DFT results

Al3CuNd4O12 in P-1, #2 was studied in r2SCAN meta-GGA, where its atomic volume equals 10.8 Å3/atom.